| Compound | Case | Method | Remark | Alloy formation energy referenced to the corresponding ZrSnTe$_{4}$ and ZrSnS$_{4}$ sheets [meV per atom] |
|---|---|---|---|---|
| ZrSnTe$_{2}$S$_{2}$ | freestanding sheet | PBEsol | doubtful: the cell and its end members may not have kept one structure | 41.52 |